Calculated properties

orthorhombic Mg$_{3}$WN$_{3}$ [#63]; r2SCAN; ħω_p (intraband, unscreened) 2.50 eV; minimum unscreened plasma energy over polarizations 0.35 eV; position of the lowest plasmon resonance 15.04 eV; interband threshold energy E$_{ib}$ 0.72 eV; solar-weighted absorptance of an optically thick sample 64 %; luminous transmittance of a 10 nm thick film 48 %
Ba3Fe2NpO9 [P-3m1]; r²SCAN+U; magnitude of the spin contribution to the iron magnetic moment in the presence of SOC 3.87 μB; magnitude of the spin contribution to the neptunium magnetic moment in the presence of SOC 1.13 μB